{"compound": "adsorbed PF2O on Ru(0001)", "method": "optB88-vdW//rev-vdW-DF2", "remark": "the same calculation in rev-vdW-DF2 missed its lab check", "formation energy referenced to gas-phase H2O, PH3, HF and H2 [eV]": -3.30}